Simulation summary

According to PBEsol on r2SCAN+rVV10 geometries, a free-standing (010) slab of polar orthorhombic (Pca21) HfO₂ with 4 cation layers (polar axis c, with 2 × (O replaced by 2 F) on each face per 26 Å² cell) (remark: not checked against measurements; it may have no barrier to the lower form; only metastable) has a relative energy (references: monoclinic P21/c bulk, free HF and free H₂O, 0 K) of -301.6 meV per cation.